Simulation summary

Compound; System; Functional; Remark; Result
stack of 5 WSe2 monolayers arranged as AbA BcB AbA BaB AbA; sites lettered from the bottom, anions in capitals; rev-vdW-DF2 with spin-orbit coupling; not checked against measurements; "mean electrostatic potential at layer 2's atoms minus layer 1's (from the bottom) -40.3 mV; mean electrostatic potential at layer 3's atoms minus layer 2's (from the bottom) 49.6 mV; mean electrostatic potential at layer 4's atoms minus layer 3's (from the bottom) 0.4 mV; mean electrostatic potential at layer 5's atoms minus layer 4's (from the bottom) -9.3 mV"
stack of α-In2Se3-type In2S3 (fourfold side up), α-In2Se3-type In2S3 (fourfold side down) and α-In2Se3-type In2S3 (fourfold side down) (bottom to top) in AcBbA BaAcB AbBcA stacking; sites lettered from the bottom, anions in capitals; HSE06 on r2SCAN+rVV10 geometries; "not checked against measurements; rough, as the gap is nearly or fully closed"; "mean electrostatic potential at layer 2's atoms minus layer 1's (from the bottom) -7.7 mV; mean electrostatic potential at layer 3's atoms minus layer 2's (from the bottom) -1732.3 mV"
a 4-layer stack of MoSe2 in AbA BcB CaC BcB stacking; sites lettered from the bottom, anions in capitals; rev-vdW-DF2 with spin-orbit coupling; not checked against measurements; "mean electrostatic potential at layer 2's atoms minus layer 1's (from the bottom) -43.8 mV; mean electrostatic potential at layer 3's atoms minus layer 2's (from the bottom) -52.1 mV; mean electrostatic potential at layer 4's atoms minus layer 3's (from the bottom) 40.8 mV"
a 4-layer stack of WS2 in AbA BcB CaC AbA stacking; sites lettered from the bottom, anions in capitals; rev-vdW-DF2 with spin-orbit coupling; not checked against measurements; "mean electrostatic potential at layer 2's atoms minus layer 1's (from the bottom) -51.7 mV; mean electrostatic potential at layer 3's atoms minus layer 2's (from the bottom) -60.8 mV; mean electrostatic potential at layer 4's atoms minus layer 3's (from the bottom) -68.5 mV"
a 5-layer stack of BN in Ab Ca Ab Ca Ac stacking; sites lettered from the bottom, anions in capitals; optB86b-vdW; not checked against measurements; "mean electrostatic potential at layer 2's atoms minus layer 1's (from the bottom) -112.4 mV; mean electrostatic potential at layer 3's atoms minus layer 2's (from the bottom) 135.4 mV; mean electrostatic potential at layer 4's atoms minus layer 3's (from the bottom) -137.6 mV; mean electrostatic potential at layer 5's atoms minus layer 4's (from the bottom) -26.0 mV"
5-layer stack of MoS2 in AbA CaC AbA BcB CbC stacking; sites lettered from the bottom, anions in capitals; HSE06 on r2SCAN+rVV10 geometries; not checked against measurements; "mean electrostatic potential at layer 2's atoms minus layer 1's (from the bottom) 56.4 mV; mean electrostatic potential at layer 3's atoms minus layer 2's (from the bottom) -50.8 mV; mean electrostatic potential at layer 4's atoms minus layer 3's (from the bottom) -52.2 mV; mean electrostatic potential at layer 5's atoms minus layer 4's (from the bottom) -7.5 mV"
5-layer stack of GaSe in AbbA BccB CaaC AbbA BccB stacking; sites lettered from the bottom, anions in capitals; optB86b-vdW; not checked against measurements; "mean electrostatic potential at layer 2's atoms minus layer 1's (from the bottom) -12.5 mV; mean electrostatic potential at layer 3's atoms minus layer 2's (from the bottom) -22.4 mV; mean electrostatic potential at layer 4's atoms minus layer 3's (from the bottom) -24.5 mV; mean electrostatic potential at layer 5's atoms minus layer 4's (from the bottom) -35.0 mV"
a stack of α-In2Se3-type Ga2Se3 (fourfold side down), α-In2Se3-type Ga2Se3 (fourfold side up) and α-In2Se3-type Ga2Se3 (fourfold side up) (bottom to top) in AbBcA BaCcB CbAaC stacking; sites lettered from the bottom, anions in capitals; optB86b-vdW; "not checked against measurements; rough, as the gap is nearly or fully closed"; "mean electrostatic potential at layer 2's atoms minus layer 1's (from the bottom) -1.8 mV; mean electrostatic potential at layer 3's atoms minus layer 2's (from the bottom) 894.9 mV"
4-layer stack of InSe in AbbA BccB AbbA BccB stacking; sites lettered from the bottom, anions in capitals; r2SCAN+rVV10; not checked against measurements; "mean electrostatic potential at layer 2's atoms minus layer 1's (from the bottom) 11.6 mV; electron transfer upward from layer 1 to layer 2 0.22 ×10¹² cm⁻²; mean electrostatic potential at layer 3's atoms minus layer 2's (from the bottom) 2.7 mV; electron transfer upward from layer 2 to layer 3 -0.36 ×10¹² cm⁻²; mean electrostatic potential at layer 4's atoms minus layer 3's (from the bottom) -15.8 mV; electron transfer upward from layer 3 to layer 4 0.45 ×10¹² cm⁻²"
4-layer stack of H-MoTe2 in AbA CaC AcA CaC stacking; sites lettered from the bottom, anions in capitals; optB86b-vdW; not checked against measurements; "mean electrostatic potential at layer 2's atoms minus layer 1's (from the bottom) 61.9 mV; mean electrostatic potential at layer 3's atoms minus layer 2's (from the bottom) 1.9 mV; mean electrostatic potential at layer 4's atoms minus layer 3's (from the bottom) -9.0 mV"